Q: What does r²SCAN give for SnHgCuAgTe4 [I-4, tetragonal] (at 4 gigapascals) (remark: without LO-TO splitting)?
A: The highest optical phonon frequency at Γ is 202 1/cm.

Q: What does HSE give for Zn3Au2La [P6/mmm, hexagonal] (remark: doubtful: it includes the strain energy of another functional's geometry)?
A: The E_f is -0.54 eV per atom.

Task: estimate the r²SCAN result for AlInPAs [P3m1, trigonal] (at 3 gigapascals).
Answer: average volume per atom 23.3 Å^3/atom

Q: What does r2SCAN+rVV10 give for SnIn5Ni6 [R32, rhombohedral]?
A: The average volume per atom is 17.0 Å^3/atom.

Q: What does MACE-MPA-0 (machine-learned potential) give for CdZn2STe2 [I-4m2]?
A: The Voigt–Reuss–Hill shear modulus is 17.40 GPa, the Hill Young's modulus E_H is 46.23 GPa, the elastic stiffness c11 is 73.64 GPa, the elastic stiffness c12 is 20.92 GPa, the elastic stiffness c13 is 38.33 GPa and the elastic stiffness c33 is 62.00 GPa.

Task: estimate the GGA-PBEsol result for Al4RuY5 [P4/mmm, tetragonal].
Answer: lowest zone-centre optic mode frequency (negative when imaginary) 60.96 1/cm, 300 K lattice-scattering resistivity in the basal plane 27.55 micro-ohm cm, phonon contribution to the c-axis resistivity at 300 K 40.93 micro-ohm cm, λ_e-ph 0.220 and electron mean free path at 300 K 9.947 nm

Task: estimate the DD-RSH-CAM+SOC result for CaAs2O6 [C2/m, monoclinic].
Answer: calculated E_g (direct) 7.350 eV

Q: What does HISS give for ZnCdP4 [Pc] (+1.5% shear strain between [010] and [001])?
A: The calculated energy gap is 2.42 eV.

Task: estimate the r²SCAN result for CdAg2SiSSe3 [Cm, monoclinic].
Answer: unit cell dimension a 8.094 Å, cell parameter along the b axis 8.194 Å, lattice parameter c 7.188 Å, theoretical density 5.239 g/cm³, mean distance to the closest neighbouring atom 2.350 Å and conventional unit cell angle β 123.7 degrees

Q: What does HSE give for Zn3BeSeTeS2 [Pmm2, orthorhombic]?
A: The average volume per atom is 21.2 Å^3/atom.

Q: What does r²SCAN give for Zn2Pt3Sr [P6/mmm, hexagonal]?
A: The theoretical density is 12.29 g/cm³, the mean distance to the closest neighbouring atom is 2.681 Å, the unit cell dimension a is 5.601 Å, the lattice parameter c is 3.997 Å and the mean bond length between the Pt site and its 8 nearest neighbours is 2.686 Å.

Task: estimate the PET-MAD-S 1.6 (machine-learned potential) result for ZrTiCo2Cu2In2 [P-4m2] (-0.8% biaxial strain in the (110) plane) (remark: without LO-TO splitting).
Answer: highest optical phonon frequency at Γ 235 1/cm

Task: estimate the HSE result for Ga2InPAs2 [I-4m2, tetragonal].
Answer: electron effective mass 0.07 m_0

Q: What does r²SCAN give for Ga2SrBa2O6 [C2/m, monoclinic]?
A: The electron effective mass is 0.45 m_0.

Q: What does HSE give for Sc3Ir2Ag [P4/mmm]?
A: The E_f is -0.95 eV per atom.

Task: estimate the GGA-PBEsol result for CuAgBa2Te2F2 [P-4m2, tetragonal] (at 2 gigapascals) (remark: doubtful).
Answer: mean electronic dielectric constant ε_∞ 6.923 and directionally averaged long-wavelength refractive index 2.631

Task: estimate the r²SCAN result for CuGaTe2 [P-4m2].
Answer: lowest zone-centre optic mode frequency (negative when imaginary) 56.44 1/cm

Q: What does GGA-PBEsol give for Al3GaTe6 [P1]?
A: The K_0 is 27 GPa.

Task: estimate the GGA-PBEsol result for Zr2TaCN2 [I4mm, tetragonal].
Answer: E_f -1.37 eV per atom

Task: estimate the SOGGA result for Ga3RuCaLi [R3m, rhombohedral].
Answer: average volume per atom 17.1 Å^3/atom

Task: estimate the HSE result for KBr2Cl [R-3m, rhombohedral].
Answer: calculated energy gap 3.28 eV

Task: estimate the WC result for ZrAuAl [F-43m].
Answer: harmonic mean of the directional hole effective masses 0.247 m_0, Voigt–Reuss–Hill shear modulus 57.40 GPa, Hill Young's modulus E_H 149.9 GPa, elastic stiffness c11 191.3 GPa and elastic stiffness c12 96.88 GPa

Q: What does MACE-MPA-0 (machine-learned potential) give for Rh2Mn2YLaP4 [C222, orthorhombic] (remark: without LO-TO splitting)?
A: The highest optical phonon frequency at Γ is 330 1/cm.

Task: estimate the r²SCAN result for Zn2PtBaSi [I4mm, tetragonal] (at the lattice parameters of BaPtZn2Ge).
Answer: room-temperature resistivity 26.1 micro-ohm cm

Task: estimate the GGA-PBEsol result for In2CoY [Cmcm, orthorhombic].
Answer: average DOS within approximately ±0.2 eV of the Fermi level 0.775 states/eV per atom

Task: estimate the LDA result for Al2Ir5La [I4/mmm, tetragonal] (at the lattice parameters of LaPt5Al2).
Answer: average DOS within approximately ±0.2 eV of the Fermi level 0.757 states/eV per atom

Q: What does WC give for ScZr4TaSi4 [P4/m]?
A: The calculated energy gap is 0.00 eV.

Task: estimate the GGA-PBEsol result for SiGe [P3m1, trigonal] (+3% isotropic strain within the (0001) plane).
Answer: lowest zone-centre optic mode frequency (negative when imaginary) 56.41 1/cm

Q: What does vdW-DF2 give for GeSi4C4Sn [I-4, tetragonal]?
A: The E_f is 0.21 eV per atom.

Q: What does r²SCAN give for InCo7 [Fm-3m, cubic]?
A: The E_f is 0.16 eV per atom.

Task: estimate the LDA result for AlInNa2S4 [I-4, tetragonal].
Answer: E_f -1.15 eV per atom

Task: estimate the WC result for γ-MoC [P-6m2] (+3% biaxial strain in the (10-10) plane).
Answer: average DOS within approximately ±0.2 eV of the Fermi level 0.231 states/eV per atom and average Fermi velocity 5.123 10⁵ m/s